{"formula": "amorphous Al2O3 with 7.2 OH per nm²", "case": "pyrrole adsorbed, 1.11 nm² cell", "xc": "rev-vdW-DF2//r²SCAN+rVV10", "remark": "not checked against measurements; includes a surface proton's move; one patch of a glass that a learned potential made; the slab has a lower form", "E_ads of the molecule (negative = bound) [eV]": -0.90}
{"formula": "amorphous SiO2 with 4.1 OH per nm²", "case": "(diethylamino)trimethylsilane adsorbed, 1.45 nm² cell", "xc": "rev-vdW-DF2//r²SCAN+rVV10", "remark": "not checked against measurements; one patch of a glass that a learned potential made; the slab has a lower form", "E_ads of the molecule (negative = bound) [eV]": -0.99}
{"formula": "clean ruthenium (0001) surface", "case": "pyridine adsorbed, simulation cell cross-section 1.01 nm²", "xc": "optB88-vdW//r²SCAN+rVV10", "remark": "not checked against measurements", "E_ads of the molecule (negative = bound) [eV]": -2.14}
{"formula": "clean copper (111) surface", "case": "HfI4 adsorbed on a full inhibitor layer of butanethiol (bound by BuSH → C4H9S* + ½ H2; 6.1 per nm²), less one molecule per cell,, simulation cell cross-section 1.48 nm²", "xc": "rev-vdW-DF2//r²SCAN+rVV10", "remark": "not checked against measurements", "E_ads of the molecule (negative = bound) [eV]": -0.56}
{"formula": "clean tungsten (110) surface", "case": "tetrakis(dimethylamido)zirconium adsorbed on a full inhibitor layer of aniline (bound by aniline → C6H6N* + ½ H2; 2.0 per nm²), less one molecule per cell,, simulation cell cross-section 1.48 nm²", "xc": "rev-vdW-DF2//r²SCAN+rVV10", "remark": "not checked against measurements", "E_ads of the molecule (negative = bound) [eV]": -2.21}
{"formula": "amorphous Si3N4 film surface with NH2 and NH site densities of 4.3 and 4.3 nm⁻², respectively", "case": "MoCl5 adsorbed on a full inhibitor layer of butylamine (bound by BuNH2 → C4H11N*; 1.7 per nm²), simulation cell cross-section 1.16 nm²", "xc": "HSE06-D3(BJ)//r²SCAN+rVV10", "remark": "not checked against measurements; its electronic state is in doubt; one patch of a glass that a learned potential made; the slab has a lower form", "E_ads of the molecule (negative = bound) [eV]": -2.68}
{"formula": "Cu2O(100) slab with 5.6 bridge-bonded OH per nm² (native Cu oxide model)", "case": "tricarbonyl(trimethylenemethane)ruthenium adsorbed on a full inhibitor layer of butylphosphonic acid (bound by BuPO3H2 + OH* → PC4H10O3* + H2O; 5.6 per nm²), simulation cell cross-section 1.43 nm²", "xc": "r²SCAN+rVV10", "remark": "not checked against measurements", "E_ads of the molecule (negative = bound) [eV]": -0.37}
{"formula": "clean molybdenum (110) surface", "case": "tetrakis(dimethylamido)molybdenum adsorbed on a full inhibitor layer of acetic acid (bound by AcOH → C2H3O* + O* + ½ H2; 3.9 per nm²), less one molecule per cell,, simulation cell cross-section 1.54 nm²", "xc": "r²SCAN+rVV10", "remark": "not checked against measurements; the adsorbed precursor is ionized, so this holds only at about one per cell", "E_ads of the molecule (negative = bound) [eV]": -1.62}
{"formula": "amorphous HfO2 film surface with an areal OH density of 6.7/nm²", "case": "HfI4 adsorbed on a full inhibitor layer of ethanol (bound by EtOH + OH* → C2H5O* + H2O; 5.9 per nm²), less one molecule per cell,, simulation cell cross-section 1.19 nm²", "xc": "HSE06-D3(BJ)//r²SCAN+rVV10", "remark": "not checked against measurements; one patch of a glass that a learned potential made", "E_ads of the molecule (negative = bound) [eV]": -1.18}
{"formula": "amorphous TiO2 with 4.1 OH per nm²", "case": "tricarbonyl(trimethylenemethane)ruthenium adsorbed on a full inhibitor layer of aniline (bound by aniline + OH* → C6H6N* + H2O; 2.7 per nm²), 1.46 nm² cell", "xc": "optB88-vdW//r²SCAN+rVV10", "remark": "not checked against measurements; one patch of a glass that a learned potential made", "E_ads of the molecule (negative = bound) [eV]": -1.09}
{"formula": "W native oxide, modeled as a-WO3 with 4.1 OH/nm²", "case": "MoO2Cl2 adsorbed on a full inhibitor layer of ethanol (bound by EtOH + OH* → C2H5O* + H2O; 3.4 per nm²), less one molecule per cell,, simulation cell cross-section 1.46 nm²", "xc": "HSE06-D3(BJ)//r²SCAN+rVV10", "remark": "not checked against measurements; one patch of a glass that a learned potential made", "E_ads of the molecule (negative = bound) [eV]": -0.86}
{"formula": "bare TiSi2 (C54) (001)", "case": "tricarbonyl(trimethylenemethane)ruthenium adsorbed on a full inhibitor layer of bis(dimethylamino)dimethylsilane (bound by SiMe2(NMe2)2 → SiC4H12N* + C2H6N*; 1.3 per nm²), less one molecule per cell,, simulation cell cross-section 1.57 nm²", "xc": "rev-vdW-DF2//r²SCAN+rVV10", "remark": "not checked against measurements; the slab has a lower form", "E_ads of the molecule (negative = bound) [eV]": -1.88}
{"formula": "hydroxylated monoclinic ZrO2 (-111) surface with a bridging OH density of 4.5 nm⁻²", "case": "(cyclopentadienyl)tris(dimethylamido)hafnium adsorbed, simulation cell cross-section 1.33 nm²", "xc": "optB88-vdW//r²SCAN+rVV10", "remark": "not checked against measurements; a lower, reacted state exists; includes a rearrangement of the surface", "E_ads of the molecule (negative = bound) [eV]": -1.27}
{"formula": "silicon (100) surface, 2×1 dimer reconstruction, with one chlorine atom on each dimer atom", "case": "HfCl4 adsorbed, simulation cell cross-section 1.18 nm²", "xc": "ωB97M-V//r²SCAN+rVV10", "remark": "not checked against measurements", "E_ads of the molecule (negative = bound) [eV]": -0.38}
{"formula": "OH-terminated wz-CoO(0001), 5.7 bridge-bonded OH per nm², a model for cobalt's native oxide", "case": "MoCl5 adsorbed on a full inhibitor layer of aniline (bound by aniline + OH* → C6H6N* + H2O; 3.6 per nm²), simulation cell cross-section 1.40 nm²", "xc": "HSE06-D3(BJ)//r²SCAN+rVV10", "remark": "not checked against measurements; includes a rearrangement of the surface; it binds more strongly between the inhibitors; the adsorbed precursor is ionized, so this holds only at about one per cell", "E_ads of the molecule (negative = bound) [eV]": -1.93}
{"formula": "bare (100) face of TiN", "case": "tricarbonyl(trimethylenemethane)ruthenium adsorbed on a full inhibitor layer of trichloro(propyl)silane (bound by Si(nPr)Cl3 → SiC3H7Cl2* + Cl*; 1.7 per nm²), simulation cell cross-section 1.78 nm²", "xc": "rev-vdW-DF2//r²SCAN+rVV10", "remark": "not checked against measurements", "E_ads of the molecule (negative = bound) [eV]": -0.89}